| compound | symmetry | functional | theoretical energy band gap [eV] |
|---|---|---|---|
| Ca4Sn9Te13 | No. 87 | HSE | 1.00 |